DFT results

Rh2O3 in Pbcn, (100) surface by DFT-r2SCAN → ionization energy 4.82 eV
hexagonal W7MoSe16 in P-6m2 by r²SCAN+rVV10 → ρ_calc 8.86 g/cm3, energy relative to competing phases 0 meV/atom, cohesive energy per atom 5.13 eV/atom
hexagonal TlPb2LaSnSe4S (0001) in P6_3mc by DFT-r2SCAN → surface energy 0.16 J m⁻²
CsSnCl3 in R3c by r²SCAN+rVV10 → elastic shear modulus 4 GPa, Young's modulus E 10 GPa
monoclinic Zr3TiTa16N24 in C2/m by DFT-r2SCAN → bulk modulus B 297 GPa
Y2BeSi3 in P6/mmm by DFT-r2SCAN → bulk modulus B 100 GPa
NaAgSnS3 in Cc by Meep, on r²SCAN with the gap of HSE06 → wire-grid polarisation extinction ratio for 193 nm light 44.2 dB, optical transmission through the wire-grid polarizer (WGP) at 193 nm 27 %
YB4 in P4/mbm by DFT-r2SCAN → minimum principal-axis plasma energy ħω_p,min 2.88 eV, principal plasma energy ratio ħω_p,mid/ħω_p,max 0.69, solar absorptivity of a planar surface 50 %, daylight transmittance at a film thickness of 10 nm 51 %, localised surface plasmon Q factor (−ε_1/ε_2) for 350 nm light 0.00, R(350 nm) 30 %
cubic ZnIn6As4Se4 (331) in F-43m by r²SCAN+rVV10 (remark: may be polar) → surface energy 0.78 J m⁻²
ZnSi3P2 in Cmc21 by HSEsol → enthalpy of formation -0.07 eV/atom
triclinic PdPo7O16 in P1 by DFT-HSE06 → theoretical minimum direct band gap 2.19 eV
Li3Ti4Pd2Pt2In3Sn in Cm, start: r²SCAN by G0W0 from r²SCAN → minimum direct gap from r²SCAN-based G₀W₀ 0.88 eV, r2SCAN-based G0W0 direct–fundamental gap difference 0.06 eV